r²SCAN+rVV10 run on pristine Cu(111), surface Cu atom (bonded to 9 Cu, and to Al of the adsorbate; level with the adsorbate-free surface's top heavy atom) beside reacted AlH3(NEtMe2) (split into C4H13AlN (on Cu) and H (on Cu)), coverage 1.14 per nm² (remark: other products may be lower) finished: smallest bonded Cu–Cu distance = 2.48 Å, longest Cu–Cu bond length = 2.58 Å, r(Cu_surf–Al_ads) = 2.76 Å